HSE06 predicts that Ti2Mn3Si (P63/mmc) (remark: doubtful: it includes the strain energy of another functional's geometry) has a formation energy of 0.43 eV/atom.
PET-OMAD-S (machine-learned potential) gives a lead dopant on a gallium site (Pb_{Ga}) (next to 3 N) in Ga3Al3N2P4 (Pm) (1/6 substitution) a substitution energy of 2.01 eV.
rVV10 predicts that PbAt2 (P63mc) has a lowest optical phonon at the zone centre (negative if imaginary) of 15.24 cm⁻¹.
r2SCAN gives a Ta6V7(10-11) slab (R-3m) (film thickness 12.8 Å) a work function of 4.05 eV.
HSE06 predicts that the (100) surface of W2NiP3 (C2/m) (6.1 Å film) (remark: doubtful: it includes the strain energy of another functional's geometry) has a surface energy of 2.60 J/m2.
PBEsol gives Ca2Cu2AsSb (P-6m2) (remark: doubtful: the average over energy may be far from the value at the Fermi level itself, and can even change the other way) a density of states within about 0.4 eV of the Fermi level of 0.235 states/eV per atom.
PBEsol gives a neutral Br vacancy in K2OsBr6 (Fm-3m) (36-atom cell, from the pure elements) a formation energy of 1.78 eV.
r2SCAN predicts that FeCo4PtNi6 (Immm) has a volume of 11.2 Å³/atom.
MS-B86bl gives a neutral In vacancy in In4GaAs5 (I-4) (40-atom cell, from the pure elements) (remark: doubtful: it includes the strain energy of another functional's geometry) a formation energy of 3.29 eV.
PBEsol predicts that Pt5Cu (C2/m) has a lowest optical phonon at the zone centre (negative if imaginary) of 83.57 cm⁻¹.
SevenNet-l3i5 (machine-learned potential) gives the (001) surface of Ti3Ta2C4 (C2/m) (13.0 Å film) a surface energy of 2.13 J/m2.
r2SCAN predicts that Ni6ZnGe (P4/mmm) has a net magnetic moment of 0.23 μB/atom.
OFR2 gives AlB2-type YSi2 a density of states within about 0.4 eV of the Fermi level of 0.524 states/eV per atom.
PBEsol predicts that a selenium dopant on a chlorine site (Se_{Cl}) in CsAgBr2Cl (I4/mmm) (1/6 substitution) (remark: doubtful: the moment doesn't fit the electron count, so bands are partly filled on this k-mesh) has a net spin moment of the cell of 0.758 μB and a largest spin moment on one atom of 0.233 μB.
PET-OMat-S (machine-learned potential) predicts that Ti4AlSiC2 (P-6m2) (remark: without LO-TO splitting) has a highest zone-center phonon frequency of 636 cm-1.
OFR2 predicts that a neutral Hf vacancy (site 2 of 3) in YHf5N6 (C2/m) (36-atom cell, from the pure elements) (remark: doubtful: it includes the strain energy of another functional's geometry) has a formation energy of 1.93 eV.